Relaxed structures from a DFT study of a Ga vacancy near the interface of HfO2 on GaN(0001)

They can include metastable forms and reference structures, such as a clean host or a free molecule. Learned potentials proposed many of the starting structures, and made any amorphous part.

A periodic cell (Ga74H4Hf36N75O73, charge +2, net moment 1 μB), relaxed in r2SCAN:
262
Lattice="11.4785 0 0 -0.4415 11.47 0 0.3635 -0.1144 23.3649" pbc="T T T"
N 6.711 0.418 0.069
N 8.932 2.591 0.063
N 5.772 3.361 0.057
N 2.557 3.972 0.089
N 10.957 4.718 0.134
N 4.894 6.36 0.082
N 1.807 7.012 0.095
N 10.241 7.864 0.082
N 0.975 10.246 0.115
N 0.548 1.569 0.168
N 6.974 8.619 0.17
N 7.995 5.629 0.26
N 9.303 10.914 0.309
N 3.647 0.978 0.366
N 4.091 9.36 0.353
Ga 4.363 4.541 0.698
Ga 0.538 8.42 0.698
Ga 8.811 9.064 0.7
Ga 8.477 0.846 0.784
Ga 10.715 2.9 0.803
Ga 7.536 3.777 0.773
Ga 1.238 5.249 0.768
Ga 9.819 6.101 0.817
Ga 3.516 7.518 0.847
Ga 5.886 10.104 0.783
Ga 2.701 10.655 0.846
Ga 5.375 1.622 0.861
Ga 2.215 2.209 0.879
Ga 6.616 6.836 0.948
Ga -0.374 11.379 0.979
N 8.439 0.749 2.746
N 7.552 3.803 2.746
N 4.423 4.56 2.697
N 1.332 5.309 2.741
N 0.485 8.385 2.701
N 8.848 9.125 2.703
N 5.784 9.96 2.739
N 5.351 1.532 2.793
N 2.238 2.249 2.818
N 10.651 2.989 2.775
N 9.75 6.091 2.768
N 6.642 6.844 2.84
N 3.554 7.61 2.78
N 2.691 10.67 2.792
N 11.069 11.405 2.877
Ga 6.679 0.264 3.414
Ga 3.582 0.991 3.421
Ga 8.877 2.523 3.409
Ga 5.775 3.325 3.391
Ga 2.673 4.048 3.383
Ga 11.055 4.788 3.394
Ga 7.999 5.572 3.429
Ga 4.866 6.313 3.408
Ga 1.764 7.092 3.374
Ga 10.187 7.881 3.371
Ga 7.102 8.653 3.401
Ga 4.025 9.409 3.393
Ga 0.935 10.133 3.434
Ga 9.278 10.898 3.412
Ga 0.475 1.738 3.461
N 5.776 3.296 5.347
N 2.682 4.05 5.343
N 10.177 7.87 5.341
N 4.017 9.398 5.341
N 6.67 0.218 5.358
N 3.573 0.98 5.367
N 0.469 1.748 5.404
N 8.87 2.512 5.373
N 11.055 4.806 5.359
N 7.981 5.58 5.381
N 4.881 6.335 5.35
N 1.783 7.099 5.36
N 7.095 8.638 5.359
N 0.922 10.149 5.38
N 9.296 10.907 5.368
Ga 3.553 7.614 5.95
Ga 8.433 0.72 6.011
Ga 5.346 1.498 5.972
Ga 2.245 2.261 5.987
Ga 10.63 3.031 6.033
Ga 7.545 3.789 5.998
Ga 4.444 4.557 5.986
Ga 1.346 5.313 5.967
Ga 9.749 6.092 6.013
Ga 6.644 6.857 6.003
Ga 0.458 8.365 5.987
Ga 8.859 9.133 6.029
Ga 5.775 9.907 6.006
Ga 2.69 10.662 5.998
Ga 11.062 11.425 6.008
N 5.355 1.478 7.916
N 2.252 2.251 7.936
N 4.459 4.554 7.935
N 1.288 5.093 7.903
N 3.77 7.678 7.873
N 0.272 8.521 7.911
N 11.499 -0.022 7.965
N 8.436 0.703 7.967
N 10.638 3.033 8.01
N 7.55 3.778 7.954
N 9.731 6.088 7.985
N 6.64 6.859 7.97
N 8.847 9.14 7.995
N 5.768 9.903 7.96
N 2.679 10.662 7.951
Ga 3.593 0.984 8.548
Ga 5.774 3.256 8.545
Ga 6.665 0.208 8.599
Ga 0.503 1.745 8.614
Ga 8.859 2.482 8.588
Ga 2.732 4.014 8.591
Ga 7.957 5.572 8.594
Ga 4.883 6.308 8.634
Ga 4.004 9.43 8.639
Ga 0.917 10.198 8.613
Ga 11.02 4.839 8.688
Ga 10.119 7.844 8.707
Ga 7.078 8.644 8.655
Ga 9.318 10.913 8.66
N 6.665 0.184 10.547
N 3.609 0.981 10.47
N 5.764 3.247 10.476
N 2.738 4.024 10.516
N 7.92 5.568 10.543
N 0.892 10.171 10.535
N 0.541 1.748 10.589
N 8.863 2.456 10.556
N 4.822 6.35 10.582
N 7.064 8.659 10.611
N 3.976 9.387 10.58
N 9.341 10.916 10.627
N 11.048 4.834 10.675
N 10.124 7.854 10.652
Ga 7.513 3.752 11.042
Ga 2.35 2.246 11.148
Ga 10.64 3.003 11.087
Ga 2.661 10.698 11.111
Ga 8.407 0.654 11.193
Ga 5.36 1.478 11.164
Ga 4.496 4.531 11.169
Ga 1.416 5.234 11.203
Ga 6.613 6.875 11.168
N 1.695 7.079 11.226
Ga 0.398 8.438 11.211
Ga 11.542 -0.035 11.289
Ga 9.638 6.089 11.335
Ga 3.502 7.632 11.252
Ga 5.725 9.928 11.284
Ga 8.826 9.148 11.376
O 10.615 2.821 12.947
O 7.522 3.602 12.901
H 8.808 9.23 12.925
O 2.508 11.008 12.893
O 5.353 1.323 12.967
O 2.546 2.358 13.049
O 4.868 4.361 13.009
O 2.073 5.1 13.025
O 6.351 6.866 13.026
O 8.314 0.626 13.126
O 9.087 6.15 13.1
O 0.536 8.697 13.101
O 0.323 0.101 13.151
O 3.485 7.862 13.183
O 5.615 9.941 13.151
Hf 1.594 7.036 13.74
Hf 8.856 2.471 13.924
Hf 0.725 1.929 13.994
Hf 6.668 5.064 14.113
Hf 3.93 0.821 14.174
Hf 5.234 8.152 14.193
Hf 3.359 4.302 14.386
Hf 1.253 10.173 14.375
O 11.462 5.996 14.625
O 4.802 5.993 14.695
Hf 6.954 11.138 14.709
O 6.937 9.06 14.944
O 8.823 4.151 15.046
Hf 9.487 6.227 15.022
O 1.882 0.806 15.185
O 3.127 10.458 15.195
O 1.512 3.385 15.255
O 10.484 1.901 15.393
O 2.457 5.936 15.38
O 4.012 2.527 15.474
O 1.513 8.255 15.46
O 5.603 0.422 15.553
O 7.806 1.71 15.566
O 7.473 6.39 15.595
O 6.094 4.103 15.77
O -0.12 10.163 15.833
O 8.617 10.76 15.908
O 4.376 8.4 16.108
O 9.744 7.958 16.231
Hf 0.731 4.984 16.29
Hf 10.778 0.207 16.69
Hf 6.023 2.239 16.715
Hf 7.893 8.851 16.653
O 10.025 5.25 16.8
Hf 9.377 3.148 16.917
Hf 3.002 7.19 16.947
Hf 4.241 10.433 16.859
Hf 2.547 2.24 17.053
O 6.302 10.194 17.107
O 4.69 5.888 17.215
Hf 0.045 8.607 17.183
O 2.476 4.391 17.331
Hf 6.737 5.478 17.412
O 0.75 6.602 17.526
O 0.874 1.244 17.578
O 7.556 3.452 17.612
O 3.571 0.528 17.718
O 11.427 3.688 17.665
O 6.95 7.523 17.91
O 2.101 8.932 17.855
O 9.839 1.464 18.052
O 4.46 2.852 18.098
O 10.703 10.228 18.216
O 6.129 0.909 18.346
O 8.268 9.586 18.654
Hf 3.855 4.762 18.761
Hf 10.468 5.595 18.839
O 8.481 5.788 18.757
O 4.484 9.846 18.841
O 3.187 6.786 19.07
O 10.404 7.647 19.113
Hf 6.437 10.571 19.149
Hf 11.547 2.293 19.202
O 5.882 4.897 19.223
O 2.174 2.762 19.309
Hf 4.337 1.121 19.625
O 10.06 3.72 19.637
Hf 8.045 7.592 19.653
Hf 2.906 8.972 19.71
Hf 9.695 10.501 19.956
O 11.423 0.603 20.346
O 2.393 10.769 20.343
O 8.388 0.175 20.423
O 6.509 8.892 20.396
O 5.743 0.047 20.743
O 5.561 2.502 20.67
O 1.374 5.171 20.679
O 1.381 7.922 20.787
O 3.918 4.729 20.927
O 10.08 5.908 21.047
O 9.081 8.769 21.014
Hf 6.165 4.379 21.128
O 6.974 6.43 21.136
O 11.22 9.874 21.227
O 2.966 1.513 21.338
O 0.228 2.909 21.283
O 7.937 3.414 21.252
Hf 10.873 7.839 21.287
O 4.021 8.052 21.256
Hf 2.175 3.381 21.387
Hf 2.661 6.472 21.369
Hf 7.117 1.338 21.484
Hf 1.459 -0.027 21.618
Hf 9.994 3.94 21.663
Hf 5.916 7.916 21.974
H 8.259 5.746 22.632
H 3.958 0.954 22.71
H 9.769 10.817 22.663

A periodic cell (Ga74H4Hf36N75O73, charge +4, net moment 1 μB), relaxed in r2SCAN:
262
Lattice="11.4785 0 0 -0.4415 11.47 0 0.3635 -0.1144 23.3649" pbc="T T T"
N 8.91 2.623 0.032
N 5.766 3.442 0.048
N 6.717 0.443 0.069
N 0.565 1.65 0.124
N 2.551 4.03 0.12
N 10.932 4.748 0.115
N 10.26 7.884 0.069
N 0.981 10.29 0.11
N 4.851 6.438 0.174
N 1.841 7.069 0.25
N 7.009 8.662 0.209
N 4.151 9.368 0.238
N 3.642 1.029 0.308
N 7.995 5.666 0.261
N 9.324 10.958 0.292
Ga 4.354 4.604 0.718
Ga 0.534 8.473 0.705
Ga 8.833 9.101 0.683
Ga 2.781 10.641 0.731
Ga 8.478 0.871 0.779
Ga 5.38 1.67 0.815
Ga 10.688 2.941 0.773
Ga 7.538 3.817 0.762
Ga 1.211 5.28 0.803
Ga 9.814 6.133 0.814
Ga 5.846 10.116 0.83
Ga 2.222 2.246 0.885
Ga 6.637 6.883 0.948
Ga -0.352 11.445 0.944
Ga 3.55 7.656 0.974
N 8.444 0.778 2.744
N 7.543 3.828 2.744
N 4.409 4.572 2.724
N 0.469 8.425 2.712
N 8.857 9.158 2.702
N 2.698 10.707 2.735
N 5.349 1.555 2.766
N 2.236 2.28 2.825
N 10.641 3.019 2.768
N 1.309 5.315 2.767
N 9.749 6.113 2.779
N 5.816 9.998 2.79
N 6.652 6.872 2.853
N 3.548 7.641 2.936
N 11.073 11.446 2.851
Ga 1.698 7.098 3.35
Ga 4.044 9.5 3.348
Ga 6.688 0.303 3.409
Ga 3.582 1.014 3.392
Ga 0.466 1.769 3.448
Ga 8.872 2.549 3.395
Ga 5.771 3.334 3.381
Ga 2.654 4.073 3.409
Ga 11.041 4.803 3.42
Ga 7.998 5.589 3.424
Ga 4.901 6.303 3.383
Ga 10.176 7.913 3.362
Ga 7.117 8.686 3.399
Ga 0.945 10.178 3.393
Ga 9.287 10.928 3.391
N 10.158 7.887 5.338
N 6.659 0.243 5.366
N 3.561 0.998 5.362
N 0.454 1.765 5.401
N 8.849 2.528 5.369
N 5.757 3.307 5.351
N 2.652 4.074 5.383
N 11.05 4.822 5.401
N 7.959 5.587 5.388
N 4.879 6.332 5.381
N 1.732 7.097 5.375
N 7.088 8.647 5.377
N 4.008 9.441 5.356
N 0.912 10.174 5.359
N 9.287 10.923 5.36
Ga 3.53 7.632 5.492
Ga 11.487 -0.028 5.992
Ga 8.427 0.736 5.997
Ga 5.332 1.511 5.97
Ga 2.225 2.271 5.983
Ga 10.604 3.035 6.023
Ga 7.524 3.794 5.996
Ga 4.42 4.546 5.982
Ga 9.728 6.111 5.99
Ga 6.642 6.871 5.998
Ga 0.429 8.4 5.959
Ga 8.854 9.154 6.023
Ga 5.78 9.929 5.978
Ga 2.661 10.691 5.975
Ga 1.325 5.319 6.088
N 5.334 1.463 7.93
N 2.226 2.235 7.948
N 4.415 4.519 7.946
N 0.228 8.555 7.891
N 5.744 9.885 7.945
N 2.65 10.647 7.941
N 11.475 -0.018 7.963
N 8.419 0.693 7.96
N 10.582 3.015 8.002
N 7.506 3.772 7.967
N 9.698 6.101 7.964
N 6.598 6.856 7.984
N 8.829 9.139 8
N 1.307 5.221 8.069
N 3.2 7.469 8.193
Ga 3.56 0.995 8.542
N 2.143 7.28 8.546
Ga 6.674 0.214 8.597
Ga 0.459 1.749 8.598
Ga 8.82 2.469 8.595
Ga 5.748 3.224 8.583
Ga 2.671 3.994 8.592
Ga 10.982 4.819 8.586
Ga 7.968 5.55 8.591
Ga 7.074 8.65 8.647
Ga 0.876 10.212 8.61
Ga 5.034 6.103 8.722
Ga 10.101 7.838 8.697
Ga 4.047 9.648 8.703
Ga 9.298 10.915 8.667
N 6.65 0.164 10.54
N 3.587 0.945 10.461
N 5.692 3.267 10.522
N 7.903 5.551 10.537
N 0.891 10.139 10.539
N 0.489 1.74 10.57
N 8.799 2.439 10.563
N 2.678 4.024 10.614
N 10.94 4.833 10.635
N 4.793 6.295 10.6
N 7.062 8.664 10.581
N 3.956 9.347 10.572
N 9.32 10.909 10.644
N 10.135 7.811 10.668
Ga 1.274 5.245 10.773
Ga 5.345 1.461 11.141
Ga 10.574 2.978 11.081
Ga 7.464 3.74 11.078
Ga 6.631 6.882 11.126
Ga 2.293 2.181 11.16
Ga 2.645 10.682 11.158
Ga 11.516 -0.032 11.299
Ga 8.378 0.64 11.262
O 1.691 6.97 11.343
Ga 3.599 7.615 11.308
Ga 0.327 8.476 11.267
Ga 5.745 9.921 11.322
Ga 4.43 4.48 11.382
Ga 9.575 6.073 11.397
Ga 8.808 9.145 11.38
O 5.441 1.335 12.937
O 10.513 2.804 12.929
O 7.451 3.639 12.928
O 6.459 6.904 12.931
H 8.829 9.167 12.926
O 2.491 1.937 12.99
O 2.659 10.802 12.957
O 0.369 0.086 13.138
O 3.508 7.713 13.139
O 0.573 8.712 13.082
O 5.606 9.883 13.14
O 8.303 0.595 13.193
O 4.567 4.406 13.206
O 9.037 6.085 13.191
Hf 1.623 7.152 13.885
Hf 0.669 2.045 13.982
Hf 8.774 2.455 13.974
Hf 4.003 0.866 14.086
Hf 6.865 5.257 14.114
Hf 5.284 8.118 14.222
Hf 1.176 10.285 14.367
O 0.088 5.969 14.486
O 1.575 3.694 14.621
O 5.208 6.212 14.866
Hf 7.08 11.061 14.902
O 7.011 8.966 14.958
O 8.772 4.169 15.08
Hf 9.631 6.12 15.106
Hf 4.025 4.498 15.174
O 10.371 1.909 15.346
O 2.614 6.019 15.285
O 1.569 8.339 15.419
O 2.893 10.766 15.373
O 5.646 0.37 15.544
O 1.383 0.943 15.496
O 3.993 2.353 15.594
O 7.822 1.695 15.685
O 6.019 4.047 15.703
O 7.668 6.393 15.739
O 11.296 10.047 15.801
O 4.296 8.502 16.049
O 8.718 10.678 15.992
Hf 0.894 4.787 16.154
O 9.828 7.798 16.359
Hf 11.029 0.252 16.663
Hf 7.924 8.695 16.703
Hf 6.024 2.152 16.79
O 10.293 5.005 16.784
Hf 4.241 10.433 16.852
Hf 9.376 3.05 16.966
O 2.685 4.184 16.984
Hf 2.997 7.194 16.972
O 6.361 10.174 17.044
Hf 2.483 2.056 17.167
O 0.367 3.149 17.221
O 4.58 5.684 17.156
Hf 0.102 8.592 17.233
O 0.877 6.517 17.308
Hf 6.658 5.48 17.426
O 7.527 3.494 17.605
O 3.616 0.457 17.855
O 2.116 8.912 17.871
O 1.048 0.883 18.009
O 9.922 1.412 18.033
O 6.747 7.507 17.969
O 4.44 2.756 18.204
O 10.688 10.192 18.18
O 6.209 0.862 18.358
O 8.528 5.975 18.602
Hf 10.463 5.768 18.727
O 8.258 9.448 18.667
Hf 3.761 4.653 18.809
O 4.532 9.794 18.816
O 3.106 6.67 18.969
O 10.893 7.699 19.101
Hf 6.48 10.508 19.121
Hf 11.585 2.26 19.185
O 5.818 4.892 19.234
O 2.064 3.202 19.294
O 10.182 3.808 19.295
Hf 4.411 1.008 19.717
Hf 2.946 8.893 19.727
Hf 7.837 7.557 19.793
Hf 9.738 10.441 19.916
O 8.436 0.117 20.375
O 11.386 0.598 20.413
O 6.502 8.943 20.514
O 2.537 10.692 20.461
O 5.615 2.43 20.728
O 5.832 -0.023 20.759
O 10.039 5.924 20.898
O 9.161 8.637 20.902
O 3.897 4.676 20.966
O 1.325 5.287 21.032
O 4.116 7.858 21.049
O 1.538 7.952 20.962
O 2.873 1.568 21.132
Hf 6.144 4.345 21.145
O 11.605 2.941 21.201
O 7.987 3.437 21.158
O 6.872 6.42 21.225
O 11.263 9.824 21.176
Hf 10.992 7.788 21.264
Hf 7.203 1.284 21.466
Hf 2.087 3.434 21.46
Hf 1.485 -0.075 21.581
Hf 9.977 3.994 21.553
Hf 2.751 6.462 21.609
Hf 5.789 8.043 22.117
H 8.233 5.784 22.635
H 9.77 10.889 22.643
H 3.967 1.025 22.657

A periodic cell (Ga74H4Hf36N75O73, charge +4, net moment 1 μB), relaxed in r2SCAN:
262
Lattice="11.4785 0 0 -0.4415 11.47 0 0.3635 -0.1144 23.3649" pbc="T T T"
N 8.9 2.596 0.035
N 6.714 0.425 0.084
N 0.561 1.62 0.124
N 5.764 3.419 0.055
N 2.546 4.009 0.113
N 10.931 4.731 0.115
N 10.257 7.87 0.094
N 0.987 10.268 0.129
N 4.859 6.41 0.15
N 1.832 7.044 0.214
N 7.005 8.64 0.229
N 4.155 9.357 0.219
N 3.642 1.007 0.318
N 7.988 5.654 0.282
N 9.319 10.934 0.32
Ga 4.353 4.589 0.723
Ga 0.541 8.451 0.712
Ga 8.825 9.078 0.711
Ga 2.789 10.618 0.743
Ga 8.472 0.849 0.794
Ga 5.378 1.651 0.828
Ga 10.682 2.92 0.765
Ga 7.537 3.801 0.767
Ga 1.213 5.265 0.797
Ga 9.81 6.114 0.824
Ga 5.84 10.095 0.846
Ga 2.222 2.226 0.882
Ga 3.547 7.633 0.935
Ga 6.621 6.864 0.969
Ga -0.352 11.417 0.956
N 4.408 4.58 2.732
N 0.484 8.403 2.728
N 8.862 9.135 2.733
N 8.442 0.76 2.759
N 5.351 1.549 2.777
N 2.236 2.262 2.822
N 10.639 3.001 2.765
N 7.544 3.818 2.752
N 1.31 5.304 2.762
N 9.744 6.103 2.795
N 5.807 9.978 2.807
N 2.713 10.686 2.751
N 6.632 6.859 2.877
N 3.551 7.631 2.863
N 11.076 11.428 2.866
Ga 1.754 7.084 3.342
Ga 6.68 0.285 3.418
Ga 3.587 1 3.392
Ga 0.468 1.756 3.447
Ga 8.867 2.536 3.4
Ga 5.766 3.337 3.383
Ga 2.657 4.059 3.399
Ga 11.041 4.789 3.409
Ga 7.984 5.582 3.435
Ga 4.861 6.327 3.43
Ga 10.193 7.894 3.369
Ga 7.112 8.67 3.417
Ga 4.037 9.443 3.383
Ga 0.96 10.165 3.384
Ga 9.285 10.913 3.402
N 1.762 7.065 5.339
N 6.657 0.236 5.375
N 3.568 1.001 5.361
N 0.455 1.747 5.405
N 8.842 2.516 5.376
N 5.753 3.315 5.352
N 2.65 4.06 5.373
N 11.038 4.803 5.392
N 7.954 5.591 5.404
N 4.847 6.354 5.416
N 10.2 7.877 5.394
N 7.105 8.64 5.398
N 4.008 9.412 5.369
N 0.93 10.161 5.376
N 9.29 10.909 5.373
Ga 3.503 7.637 5.84
Ga 0.498 8.374 5.863
Ga 8.423 0.723 6.006
Ga 5.339 1.52 5.973
Ga 2.228 2.266 5.981
Ga 10.6 3.016 6.016
Ga 7.518 3.791 6.002
Ga 4.414 4.553 5.992
Ga 1.318 5.302 6.043
Ga 9.725 6.09 5.997
Ga 6.621 6.868 6.021
Ga 8.869 9.141 6.035
Ga 5.779 9.92 5.987
Ga 2.693 10.696 5.971
Ga 11.051 11.424 5.983
N 5.35 1.498 7.927
N 2.221 2.247 7.947
N 4.394 4.553 7.949
N 2.689 10.688 7.933
N 8.424 0.668 7.971
N 10.583 2.987 7.997
N 7.502 3.775 7.97
N 1.274 5.228 8.024
N 9.681 6.083 7.974
N 6.522 6.867 8.003
N 3.137 7.634 7.988
N 0.853 8.196 8.022
N 8.912 9.097 8.018
N 5.739 9.874 7.953
N 11.062 11.376 7.956
N 1.882 7.474 8.357
Ga 3.591 1.018 8.534
Ga 6.648 0.206 8.598
Ga 0.465 1.72 8.585
Ga 8.805 2.461 8.591
Ga 5.726 3.277 8.593
Ga 2.663 4.02 8.582
Ga 10.962 4.793 8.591
Ga 7.891 5.564 8.593
Ga 7.079 8.641 8.638
Ga 3.995 9.497 8.636
Ga 0.968 10.249 8.613
Ga 4.772 6.277 8.657
Ga 10.106 7.768 8.747
Ga 9.311 10.896 8.679
N 3.59 0.963 10.442
N 6.639 0.182 10.54
N 0.486 1.729 10.547
N 5.68 3.281 10.536
N 7.881 5.56 10.54
N 0.894 10.127 10.523
N 8.796 2.448 10.557
N 2.666 4.053 10.596
N 10.932 4.832 10.632
N 4.747 6.318 10.588
N 7.065 8.671 10.575
N 3.953 9.356 10.56
N 9.326 10.905 10.647
N 10.149 7.808 10.683
Ga 1.263 5.257 10.806
Ga 2.294 2.201 11.111
Ga 10.577 2.969 11.073
Ga 7.453 3.743 11.08
Ga 6.582 6.887 11.095
Ga 2.664 10.701 11.137
Ga 8.374 0.646 11.232
Ga 5.333 1.476 11.166
Ga 11.521 -0.031 11.308
Ga 3.576 7.635 11.304
Ga 0.334 8.482 11.294
Ga 5.737 9.934 11.303
Ga 4.424 4.511 11.379
Ga 9.551 6.061 11.402
O 1.668 6.977 11.383
Ga 8.796 9.148 11.383
O 2.508 2.024 12.922
O 10.545 2.796 12.916
O 7.472 3.639 12.935
O 6.421 6.927 12.911
H 8.842 9.156 12.929
O 2.63 10.854 12.929
O 5.39 1.325 12.96
O 0.377 0.092 13.141
O 3.488 7.769 13.144
O 0.566 8.735 13.101
O 5.678 9.931 13.145
O 8.307 0.604 13.153
O 4.6 4.454 13.213
O 8.999 6.097 13.188
Hf 1.621 7.171 13.901
Hf 0.738 2.05 13.962
Hf 8.808 2.46 13.959
Hf 3.941 0.888 14.133
Hf 6.87 5.286 14.087
Hf 5.25 8.123 14.227
Hf 1.217 10.299 14.38
O 0.081 5.994 14.473
O 1.558 3.728 14.626
Hf 6.998 11.048 14.766
O 5.224 6.242 14.882
O 6.969 8.961 14.961
O 8.86 4.163 15.067
Hf 9.631 6.189 15.103
Hf 4.051 4.522 15.195
O 1.788 0.995 15.303
O 2.618 6.038 15.298
O 3.011 10.641 15.308
O 10.443 1.859 15.353
O 1.535 8.351 15.442
O 5.661 0.355 15.545
O 7.831 1.694 15.628
O 4.105 2.401 15.614
O 6.066 4.086 15.696
O 7.676 6.402 15.738
O -0.109 10.171 15.851
O 8.642 10.661 15.946
O 4.308 8.463 16.099
Hf 0.876 4.823 16.151
O 9.826 7.889 16.311
Hf 10.761 0.191 16.678
Hf 7.87 8.687 16.71
Hf 6.078 2.156 16.761
O 10.248 5.136 16.79
Hf 9.428 3.128 16.935
Hf 4.269 10.41 16.87
O 2.654 4.154 16.979
Hf 2.986 7.19 17.006
Hf 2.526 2.006 17.121
O 6.343 10.127 17.091
O 4.568 5.646 17.15
Hf 0.095 8.63 17.239
O 0.209 3.294 17.262
O 0.874 6.542 17.323
Hf 6.668 5.468 17.431
O 7.561 3.511 17.59
O 3.591 0.431 17.849
O 0.943 0.96 17.786
O 2.109 8.912 17.896
O 9.844 1.457 18.044
O 6.735 7.485 17.982
O 4.453 2.735 18.208
O 10.624 10.197 18.194
O 6.2 0.848 18.333
O 8.546 5.983 18.619
O 8.247 9.445 18.682
Hf 3.755 4.614 18.799
Hf 10.497 5.779 18.755
O 4.52 9.809 18.854
O 3.107 6.643 18.988
Hf 11.575 2.265 19.143
O 10.874 7.724 19.107
O 5.814 4.88 19.231
Hf 6.476 10.505 19.15
O 2.052 3.133 19.27
O 10.186 3.831 19.356
Hf 4.429 1.025 19.708
Hf 7.844 7.548 19.798
Hf 2.939 8.904 19.752
Hf 9.72 10.438 19.954
O 11.453 0.569 20.328
O 8.446 0.125 20.405
O 6.495 8.934 20.523
O 2.518 10.689 20.48
O 5.631 2.436 20.721
O 5.841 -0.003 20.767
O 10.036 5.944 20.927
O 1.51 7.94 20.947
O 9.144 8.639 20.93
O 3.881 4.65 20.952
O 1.306 5.248 20.97
O 2.9 1.564 21.146
Hf 6.138 4.357 21.15
O 4.101 7.846 21.062
O 11.599 2.892 21.203
O 7.985 3.451 21.177
O 6.876 6.411 21.218
O 11.23 9.841 21.242
Hf 10.972 7.8 21.294
Hf 7.209 1.303 21.495
Hf 2.074 3.404 21.453
Hf 9.985 3.994 21.539
Hf 1.482 -0.064 21.598
Hf 2.725 6.437 21.562
Hf 5.785 8.03 22.124
H 3.977 0.998 22.666
H 8.23 5.771 22.656
H 9.77 10.845 22.672
